First-principles data

DFT-r2SCAN run on NiAg [R-3m], on the lattice of NiCu finished: electronic DOS in a window of about ±0.2 eV centered on the Fermi energy = 0.652 states/eV per atom, Fermi-surface average of vF = 4.399 10⁵ m/s, spin polarization around the Fermi energy = -28.97 %, largest on-site spin moment = 0.154 μB
DFT-PBE run on rhombohedral AlIn₄AsSb₄ [R3m] finished: E_f = -0.14 eV/atom
DFT-PBEsol run on orthorhombic PdCoFe [Imm2] finished: E_f = 0.07 eV/atom
rSCAN run on monoclinic Sn₂GeSiO₈ [C2] finished: calculated band-gap energy = 3.21 eV
PBE+D3(BJ) run on hexagonal MoSeTe [P6̄m2], -2.25% (0001) biaxial strain, out-of-plane dimension fixed (remark: without LO-TO splitting) finished: highest phonon wavenumber at q = 0 (without LO–TO splitting) = 344 cm-1
PET-OMat-S (machine-learned potential) run on orthorhombic NiCoRuSi₆ [Imm2], +1.5% shear, axes [100] and [001] finished: E_strained − E_unstrained = 0.334 meV atom⁻¹, shear stress = 0.519 GPa
SevenNet-l3i5+D3(BJ) (machine-learned potential) run on hexagonal Ga₂InSb₃ [P6₃mc] finished: atomic volume = 30.5 Å³ per atom
SCAN run on monoclinic NaHSn₂O₅ [Cm], cell parameters taken from NaHZr₂O₅ finished: calculated direct gap Eg,dir = 0.490 eV
PET-OMat-S (machine-learned potential) run on tetragonal Zn₂AuCo [P4/mmm] (remark: without LO-TO splitting) finished: highest phonon wavenumber at q = 0 (without LO–TO splitting) = 216 cm-1
DFT (LDA) run on BiAs3Se2Te4, sheet, on the lattice of BiSb3Se2Te4 (remark: doubtful) finished: electron affinity = 5.31 eV
DFT-r2SCAN run on TaV2MoO6 [R3], +1% uniaxial strain along [0001] (remark: doubtful) finished: electronic DOS in a window of about ±0.2 eV centered on the Fermi energy = 0.405 states/eV per atom, spin polarization around the Fermi energy = 99.34 %, largest on-site spin moment = 1.795 μB
revPBE run on monoclinic NiNb₃Si₄ [Pm] finished: electronic DOS in a window of about ±0.2 eV centered on the Fermi energy = 0.495 states/eV per atom
DFT-PBEsol run on ZnSnN2 [Ima2] finished: E_f = -0.19 eV/atom
PBE+D3(BJ) run on SnReS3Se [P3m1] finished: atomic volume = 20.3 Å³ per atom
MACE-MPA-0 (machine-learned potential) run on orthorhombic Zr₂PbBaO₆ [Pmm2], under uniaxial strain of +3% in the [001] direction finished: E_strained − E_unstrained = 4.822 meV atom⁻¹, uniaxial normal stress (compression negative) = 2.881 GPa
DFT-PBE run on orthorhombic IrTbSi₂ [Immm], -3% strain along the [100] axis, no transverse cell relaxation finished: avg. NN distance rNN = 2.519 angstrom, smallest first-neighbour distance of silicon = 2.342 angstrom, maximum first-shell bond length around silicon = 2.639 angstrom
DFT-PBEsol run on orthorhombic ZnHg₂Se₂Te [Immm] finished: E_f = -0.14 eV/atom
SevenNet-l3i5 (machine-learned potential) run on monoclinic Ni₃PtSi₄ [Pm], -0.75% equibiaxial strain in (001) finished: atomic volume = 12.9 Å³ per atom
DFT-PBE run on MoGeSi [I4mm], +2% biaxial strain in the (001) plane finished: unit-cell parameter a = 3.343 angstrom, c-axis length = 8.021 angstrom, ρ_calc = 7.286 g/cm3, avg. NN distance rNN = 2.632 angstrom, smallest first-neighbour distance of molybdenum = 2.666 angstrom, maximum first-shell bond length around molybdenum = 2.741 angstrom
PBE+D3(BJ) run on lead(II) oxide, two-dimensional crystal, uniaxial strain εxx = +2%, x ∥ shortest lattice vector finished: VBM depth below vacuum = 4.80 eV
DFT-PBE run on tetragonal PbFe₄Ge₆ [I4̄2m] finished: unit-cell parameter a = 6.197 angstrom, c-axis length = 9.088 angstrom
MACE-MPA-0 (machine-learned potential) run on cubic AlZnAu [F4̄3m] finished: longitudinal sound velocity vl (polycrystalline) = 3.571 km/s, transverse wave speed cT in a polycrystalline solid = 1.407 km/s, elastic Debye temperature θD = 178.8 K
HSEsol run on orthorhombic TiZr₂HfO₈ [Amm2] finished: calculated direct gap Eg,dir = 4.471 eV
SCAN run on tetragonal Si₅C₄Ge [I4̄m2], +1.5% strain along the [001] axis, no transverse cell relaxation finished: electronic DOS in a window of about ±0.2 eV centered on the Fermi energy = 0.143 states/eV per atom
DFT-PBE run on face-centered cubic iridium finished: bulk modulus K = 349 GPa [experimental value: bulk modulus = 355 GPa (fcc)]
DFT-PBE run on rhombohedral Ga₃InB₄O₁₂ [R32], -2.4% (0001) biaxial strain, out-of-plane dimension fixed finished: half-trace of the in-plane stress tensor (compression negative) = -13.85 GPa
PBE+U run on orthorhombic Mn₂KF₅ [Imma] finished: magnetic moment per atom = 0.00 μB/atom
MACE-MPA-0 (machine-learned potential) run on Mg4CdO5 [R-3m] finished: elastic constant C44 = 76.54 GPa, Poisson's ratio from the Hill-averaged bulk and shear moduli = 0.249, longitudinal sound velocity vl (polycrystalline) = 7.537 km/s, transverse wave speed cT in a polycrystalline solid = 4.360 km/s, elastic Debye temperature θD = 659.8 K
MACE-MPA-0 (machine-learned potential) run on CsLiTa2O6 [Fm-3m] finished: lowest zone-centre optic mode frequency (negative when imaginary) = -221.8 cm-1
DFT-PBE run on W₃MoSe₆Te₂, two-dimensional crystal, uniaxial strain of +1% in the sheet plane, transverse to the shortest primitive vector (remark: doubtful) finished: VBM depth below vacuum = 4.79 eV
EAM (force field) run on Pt3CoAl4 [R3] finished: atomic volume = 14.8 Å³ per atom
HSE03 run on CuAlI4, sheet, +0.5% biaxial strain in its plane finished: calculated direct gap Eg,dir = 1.768 eV